First-principles data

1. tetragonal In$_{5}$Rh$_{2}$Zn (P4$_{2}$/m, tetragonal), neutral Zn antisite on the In site (2-fold site), cell size N$_{atoms}$ = 32: BEEF-vdW density of states within about 0.4 eV of the Fermi level 0.331 states/eV per atom